DFT results

bare tungsten(110), tetrakis(dimethylamido)hafnium adsorbed on a full inhibitor layer of pyrrole (bound by pyrrole → C4H4N* + ½ H2; 4.7 per nm²), simulation cell cross-section 1.48 nm²
functional: optB88-vdW//r²SCAN+rVV10
remark: not checked against measurements
adsorption energy for molecular (undissociated) adsorption, negative if favorable: -1.28 eV

amorphous mixed oxide of indium, gallium and zinc in the atomic proportions 4:2:3, O atom (bonded to 2 In and 1 Ga; 3.31 Å from the defect) at an O vacancy holding one H (charge +1; as H on metal; the missing O was bonded to 2 In and 2 Ga; nearest metals Ga at 1.8 Å, Ga at 2.1 Å, In at 2.5 Å, In at 2.5 Å and Zn at 3.2 Å)
functional: r²SCAN
remark: such values missed their lab check; a learned potential made the glass
nuclear quadrupole coupling constant C_Q of ¹⁷O: 5.06 MHz
electric field gradient asymmetry parameter: 0.49

hydrogen-covered silicon (001) 2×1 surface, reaction H* + H* → H2(g) (recombinative desorption; both atoms leave one Si atom) with both atoms from the first of two neighbouring top atoms that aren't dimerised (SiH-H and GeH-H), periodic surface cell, 2.36 nm²
functional: transition-state theory on r²SCAN+rVV10
remark: this method missed its lab check on barriers
lg(k/s⁻¹) at 400 °C: -0.6
lg(k/s⁻¹) at 600 °C: 2.7
lg(k/s⁻¹) at 800 °C: 4.7
lg(k/s⁻¹) at 1000 °C: 6.2

aqueous-phase deprotonation step [ZnCl2(H2O)2] → [ZnCl2(OH)(H2O)]⁻ + H⁺
functional: r²SCAN-D4/SMD//B3LYP-D4 with no outer waters and a literature proton hydration energy
remark: the same calculation in ωB97M-V/SMD missed its lab check; the method's mean absolute error on like measurements is 4.0 log units
ionisation constant pKa at 25 °C: 8.5

isolated C⁰–P⁰ atom pair, lowest state identified, spin-unrestricted SCF
functional: scalar-relativistic r²SCAN
N↑ − N↓ at 1.3 Å separation: 1
N↑ − N↓ at 1.4 Å separation: 1

amorphous mixed oxide of indium, gallium and zinc in the atomic proportions 3:2:1, O atom (bonded to 3 In and 1 Ga at 2.00 to 2.23 Å), no defects, quench #2
functional: LAK on r²SCAN geometries
remark: such values missed their lab check; a learned potential made the glass
nuclear quadrupole coupling constant C_Q of ¹⁷O: -2.16 MHz

Zr-doped wurtzite Al0.75Sc0.25N with Zr on 6.25% of cation sites and charge-compensating vacancies on 2.08% of cation sites, (0001) film, ε_xx = ε_yy = +1%, single SQS cell (Al32Sc12Zr3N48)
functional: LDA
remark: not checked against measurements
static dielectric tensor component ε_11 = ε_22 at constant strain (3 ∥ c): 10.16
static dielectric constant along c at fixed strain: 16.99

reaction of adsorbed RhCl(PF3)2 with adsorbed BH2 to form adsorbed Rh(PF3)2 and BH2Cl on Rh(211)
functional: harmonic transition-state theory on optB88-vdW//rev-vdW-DF2
remark: the same calculation in rev-vdW-DF2 missed its lab check on barriers; a bond is so stretched that an adsorbate may be little more than its pieces; the barrier may be far too high, as the path may not begin at the reactant's lowest pose; the path may not begin at the reactant's pose; only an estimate, as no saddle converged; further bonds break past the saddle
log10 of the forward rate constant in site⁻¹ s⁻¹ at 200 °C and unit coverages: 4.4
log10 of the forward rate constant in site⁻¹ s⁻¹ at 300 °C and unit coverages: 5.7
log10 of the forward rate constant in site⁻¹ s⁻¹ at 400 °C and unit coverages: 6.7

the gas-phase dissociation AlBr3(OMe2) → AlBr3 + Me2O
functional: B2GP-PLYP-D3(BJ)//ωB97X-D3(BJ)
remark: not checked against measurements
bond dissociation energy at 0 K: 1.38 eV

Cu (Fm-3m), Si impurity on the (111) surface, unreconstructed vicinal (557), A-type steps, 12.4 Å terraces, Si substituting for a surface-layer Cu atom at the step foot, one per 7.6 Å of step length
functional: GGA-PBEsol
remark: converged only to about 0.04 eV
work-function shift Δφ with respect to the clean surface: 0.04 eV

reaction Zr(N(CH3)2)(Cp)* → Zr(N(CH3)2)* + (Cp)* on Si-terminated ZrSi2(021) (axes c < a < b)
functional: harmonic transition-state theory on r²SCAN+rVV10//rev-vdW-DF2
remark: the same calculation in rev-vdW-DF2 missed its lab check on barriers; the barrier may be too low, as DFT didn't follow the whole path; a much lower path may exist
log10 of the forward rate constant in s⁻¹ at 200 °C: -5.6
log10 of the forward rate constant in s⁻¹ at 300 °C: -2.0
log10 of the forward rate constant in s⁻¹ at 400 °C: 0.5
base-10 logarithm of the per-site reverse rate constant in s⁻¹ at 300 °C and unit coverages: 5.6

Sb_Si in WSi2(112) (tetragonal phase, Si termination, depth 0.5 Å)
functional: RPBE on rescaled rev-vdW-DF2 geometries
remark: the same calculation in rev-vdW-DF2 missed its lab check on pure metals
substitution energy of Sb for Si (Sb referenced to gas-phase SbH3 minus 3/2 H2, Si to solid Si): -0.98 eV
segregation energy E_seg with respect to the same type of site at a depth of 4.4 Å (negative if this site is favoured): -2.07 eV